* Sr$_2$GeO$_4$ (#40): GGA-PBEsol ε(0) 13.5